Computed values

When MgZr3Sc3Sn [Pm] is calculated with HISS, the calculated electronic band gap is 0.00 eV. We ran PBEsol on the (10$\bar{1}$1) surface of rhombohedral Pd$_7$Ag$_6$ [R$\bar{3}$m] (8.8 Å thick) and found that its calculated electronic band gap is 0.00 eV. We ran HSE06 on the (001) surface of monoclinic YWN$_3$ [C2/c] (11.6 Å thick) and found that its calculated electronic band gap is 2.63 eV. When the (11$\bar{2}$0) surface of rhombohedral Sc$_4$Cu$_2$ZnAl [R$\bar{3}$m] (11.6 Å thick) is calculated with TASK, the calculated electronic band gap is 0.00 eV.